First-principles data

PBEsol ΔSCF on r²SCAN+rVV10 geometries run on amorphous Al2O3 bearing 7.2 OH groups per square nanometer, surface Al atom (bonded to 5 O, and to O of the adsorbate; 1.9 Å below the adsorbate-free surface's top heavy atom) beside intact adsorbed benzaldehyde, coverage 0.90 per nm² (remark: its lab check passed, but had no case like this; one small patch, and a learned potential made the glass; the surface is metastable, as it has a lower form; its calibration, in a metal, may not carry over) finished: binding energy Eb of the aluminum 2p3/2 level with respect to the vacuum level of the surface without adsorbates (calibrated to one measured line) = 79.69 eV
RPBE ΔSCF on r²SCAN+rVV10 geometries run on clean Al(111), surface Al atom (bonded to 11 Al, and to Mo of the adsorbate; 2.3 Å below the adsorbate-free surface's top heavy atom; one of 2 alike) beside the adsorbed product of the step MoO2Cl* → MoO2* + Cl* (earlier: MoO2Cl2 dissociates at its bond to Cl), coverage 0.91 per nm² (remark: its lab check passed, but had no case like this; the product may have lower forms) finished: EB(Al 2p3/2) (EF = 0, calibrated to one experimental line) = 72.50 eV, Al 2p3/2 binding energy shift relative to the substrate peak = -0.14 eV